{"compound": "SmCo2Ge2", "space_group": "I4/mmm", "system": "(101) surface, 7.3 Å film", "method": "DFT-PBEsol", "average nearest-neighbor distance [Å]": 2.351, "slab thickness between the outermost nuclei [Å]": 6.473, "minimum nearest-neighbour distance [Å]": 2.182}
{"compound": "Ra2AuO3", "space_group": "Immm, no. 71", "system": "(1 0 0)-oriented surface, d_slab = 7.7 Å", "method": "DFT-r2SCAN", "average nearest-neighbor distance [Å]": 2.262, "slab thickness between the outermost nuclei [Å]": 6.181, "minimum nearest-neighbour distance [Å]": 2.075}
{"compound": "Y2NiAl4Si2", "space_group": "I4/mmm", "system": "(101) surface, 8.0 Å film", "method": "DFT-r2SCAN", "average nearest-neighbor distance [Å]": 2.572, "slab thickness between the outermost nuclei [Å]": 7.211, "minimum nearest-neighbour distance [Å]": 2.382}
{"compound": "CaRh2GaGe", "space_group": "I4mm, no. 107", "system": "(1 0 0)-oriented surface, d_slab = 6.2 Å", "method": "DFT-r2SCAN", "average nearest-neighbor distance [Å]": 2.546, "slab thickness between the outermost nuclei [Å]": 4.391, "minimum nearest-neighbour distance [Å]": 2.363}
{"compound": "Mg2PtAg3O6", "system": "thin film exposing the (010) face, thickness ≈ 14 Å, indexed as {11-20} in the underlying hexagonal cell, Ba substituted for the outermost Mg", "method": "DFT-PBEsol", "average nearest-neighbor distance [Å]": 2.029, "distance between the outermost atomic planes [Å]": 13.37, "dNN between a substituted site and the rest of the film [Å]": 2.442}
{"compound": "Ce2Ni2Sn", "space_group": "Immm, no. 71", "system": "(0 0 1)-oriented surface, d_slab = 3.9 Å", "method": "DFT-PBEsol", "average nearest-neighbor distance [Å]": 2.665, "slab thickness between the outermost nuclei [Å]": 2.829, "minimum nearest-neighbour distance [Å]": 2.460}
{"compound": "MgZnSi2O6", "space_group": "C2/c", "system": "(001) surface, 9.9 Å film", "method": "DFT-HSE06", "average nearest-neighbor distance [Å]": 1.677, "slab thickness between the outermost nuclei [Å]": 8.727, "minimum nearest-neighbour distance [Å]": 1.547}
{"compound": "TiRhAs", "space_group": "P-62m", "system": "(10-10) surface, 11.1 Å film", "method": "DFT-r2SCAN", "average nearest-neighbor distance [Å]": 2.496, "slab thickness between the outermost nuclei [Å]": 9.696, "minimum nearest-neighbour distance [Å]": 2.411}